First-principles data

When cubic Cd₃SbBr₃ (Pm3̄m, #221) is calculated with GGA-PBEsol, the volume is 27.6 Å³/atom.

When monoclinic Ge₆Se₅ (C2/m, #12) is calculated with MACE-MPA-0 (machine-learned potential), the shear modulus (Hill average) is 13.74 GPa, the Young's modulus (Hill average) is 31.96 GPa, the Poisson's ratio (Hill average) is 0.163, the longitudinal speed of sound in a polycrystal is 2.574 km/s, the transverse speed of sound in a polycrystal is 1.633 km/s and the elastic Debye temperature is 184.5 K.